First-principles data

Q: What does r²SCAN+rVV10 give for CuPS [P3₁]?
A: The mass density is 4.12 g/cm3 and the cohesive energy per atom is 3.87 eV per atom.

Task: estimate the r2SCAN meta-GGA result for Hf₂BTe [P6₃/mmc].
Answer: mass density 11.00 g/cm3, cohesive energy per atom 6.16 eV per atom and total DOS at the Fermi energy 0.473 per eV per atom